According to PBEsol on HSE06 geometries, a zinc–hydrogen defect pair (Zn_Al–H_i) in alpha-alumina (charge +2, spin 1, about C1 symmetry, nucleus: O with 3 Al at 1.88 to 2.00 Å, 2.72 Å from the atom with the most spin) has an isotropic ¹⁷O hyperfine coupling a of -13.1 MHz, an axial ¹⁷O hyperfine coupling b (A∥ = a + 2b) of -43.6 MHz, a quadrupole coupling eQVzz/h of ¹⁷O of -7.91 MHz and a net spin on the atom (in its Voronoi cell) of 0.572 electrons.